Computed values

formula; symmetry; system; functional; remark; result
monoclinic MgZnHf2N4; C2, no. 5; -; DFT-PBEsol; doubtful: it relaxed to a cell whose proportions differ from the given one's by over 8%; computed band gap 2.28 eV
monoclinic In5GaAl2As8; Pm, no. 6; neutral point defect V_In (site 5 of 5), 32-atom simulation cell, with respect to the elemental phases; DFT (LDA); doubtful: it includes the strain energy of another functional's geometry; defect formation enthalpy ΔHf 3.33 eV
tetragonal Ti3TaRu2; P4/mmm, no. 123; point defect Zr_Ta, 1 out of 4; DFT-HSE06; -; electronic DOS in a window of about ±0.4 eV centered on the Fermi energy 0.476 states/eV per atom
ilmenite NiTiO3; -; point defect Hf_Ni, 1 out of 8; BEEF-vdW; not the ground state; "net magnetic moment of the simulation cell (spin only) 12 Bohr magnetons; largest atomic spin magnetic moment 1.446 Bohr magnetons"
orthorhombic Pb8S7Se; Cmmm, no. 65; neutral point defect Pb_S (site 1 of 3), supercell size: 32 atoms; DFT-r2SCAN; doubtful: the moment doesn't fit the electron count, so bands are partly filled on this k-mesh; "net magnetic moment of the simulation cell (spin only) 0.666 Bohr magnetons; largest atomic spin magnetic moment 0.114 Bohr magnetons"
orthorhombic Mg5S3Se2; Immm, no. 71; -; DFT-HSE06; -; "lattice parameter a 3.744 Å; b-axis lattice constant 5.311 Å; unit-cell edge length c 18.77 Å; mass density 3.343 g/cm^3; mean nearest-neighbour (NN) spacing 2.616 Å; mean separation ⟨d⟩ between selenium and its 6 closest neighbors 2.698 Å"
monoclinic Pb3ZnSTe2Se; Pm, no. 6; -; PET-OMAD-S (machine-learned potential); -; "shear modulus (VRH average) 12.83 GPa; Young's modulus E in the Hill approximation 33.57 GPa; Γ-point frequency of the computational cell's topmost phonon branch 215.8 cm-1; mixing enthalpy with respect to Amm2 Pb3ZnSTe3 and Amm2 Pb3ZnSSe3 12.43 meV/atom; ν (Hill average) 0.308; polycrystalline longitudinal sound velocity 2.511 km s⁻¹"
B2 NiAl; Pm-3m, no. 221; point defect Mg_Al, 1 out of 16; DFT-r2SCAN; -; electronic DOS in a window of about ±0.4 eV centered on the Fermi energy 0.441 states/eV per atom
rhombohedral ScGaN2; R-3m, no. 166; -; DFT-PBEsol; -; volume 10.3 Å³ per atom
trigonal Ga6PAs5; P31m, no. 157; point defect S_As (site 2 of 2), 1 out of 15; TASK; -; "computed maximum gap around the Fermi energy 1.449 eV; computed gap between the highest occupied and lowest unoccupied levels 0.000 eV"
Chevrel-phase Mo6SnSe8; -; point defect Sb_Sn, 1 out of 4; DFT-HSE06; doubtful: the cells may differ in a second way, such as a distortion that only some of them made, so their differences needn't come from the stated change; energy of substitution 0.74 eV
monoclinic BaMoO4; P2_1/m, no. 11; (001) surface, 22.4 Å thick film; DFT-HSE06; -; electron affinity (EA) 0.98 eV
hexagonal ZrTiGe; P-62m, no. 189; (10-10) surface, 6.1 Å thick film; DFT-PBEsol; -; computed band gap 0.00 eV
rhombohedral MgI2; R-3m, no. 166; 2D form, 1 monolayer; rVV10; -; electron affinity (EA) 3.00 eV
tetragonal Ba4SbBiO; I4mm, no. 107; -; r²SCAN+D4; -; electron band mass 0.23 mₑ
rhombohedral Ba2BiI; R-3m, no. 166; -; DFT-PBEsol; -; computed band gap 0.75 eV
hexagonal SrAgZn; P-62m, no. 189; -; DFT-PBEsol; -; volume 23.7 Å³ per atom
monoclinic HgIn2Se2Te2; C2, no. 5; -; DFT-PBEsol; -; "computed maximum gap around the Fermi energy 0.346 eV; computed gap between the highest occupied and lowest unoccupied levels 0.346 eV"
Cu2HgSnS4; I-42m; Co substituting for Hg, 1 in 4; DFT-r2SCAN; -; "lattice parameter a 5.527 Å; unit-cell edge length c 10.90 Å; ⟨d⟩ from the doped site to its 4 NNs 2.322 Å; ΔV/V (per-atom volumes) -2.429 %"
MnCoGe; Pnma; (010) surface, 5.6 Å film; HSEsol; -; magnetic moment per atom 1.94 μB/atom
tetragonal FePt4Ni4; I4/mmm, no. 139; neutral point defect Fe_Ni, supercell size: 27 atoms; DFT-PBEsol; -; "electronic DOS in a window of about ±0.4 eV centered on the Fermi energy 1.018 states/eV per atom; near-EF spin polarization -26.27 %; net magnetic moment of the simulation cell (spin only) 23.07 Bohr magnetons; largest atomic spin magnetic moment 3.010 Bohr magnetons"
Ir8Rh; -; film, in (100) orientation,, approx. thickness: 8 Å, orientation: {110} (parent cubic basis); MS1; -; work function Φ 4.95 eV
hexagonal RuB; P6_3/mmc, no. 194; (10-10) surface, 7.4 Å thick film; r²SCAN+SOC; doubtful: it includes the strain energy of another functional's geometry; surface energy γ 2.25 J m-2
rhombohedral MoNi2Si3; R3m, no. 160; point defect W_Mo, 1 out of 4; DFT-r2SCAN; -; "lattice parameter a 3.747 Å; unit-cell edge length c 20.15 Å; ⟨d⟩ from the doped site to its 10 NNs 2.608 Å; ΔV/V (per-atom volumes) -0.055 %"
tetragonal ScRhAu2; I4/mmm, no. 139; (100) surface, 7.8 Å thick film; DFT-r2SCAN; -; work function Φ 4.33 eV
trigonal Hf4ZrSe6Te4; P3m1, no. 156; neutral point defect Se_i, supercell size: 45 atoms; r²SCAN+D3(BJ); -; electronic DOS in a window of about ±0.4 eV centered on the Fermi energy 0.174 states/eV per atom
tetragonal Ni5Pt3Si4; I-42m, no. 121; -; r²SCAN+rVV10; -; ΔHf -0.54 eV atom⁻¹
Sc2CF2; P-3m1; -; HSE06+D3; -; computed band gap 1.90 eV
monoclinic N2S3Cl2; P2_1, no. 4; 2D form, 2 monolayers; TASK; doubtful; electron affinity (EA) 4.15 eV
tetragonal Sr2Pt3NiAl4; P-4m2, no. 115; -; DFT-r2SCAN; -; electronic DOS in a window of about ±0.4 eV centered on the Fermi energy 0.500 states/eV per atom
cubic PdAuIn2; Fm-3m, no. 225; -; MACE-MPA-0 (machine-learned potential); -; bulk elastic modulus 86 GPa
IrNi; I41/amd; (100) surface, 5.4 Å film; PET-OMat-S (machine-learned potential); -; surface energy γ 2.64 J m-2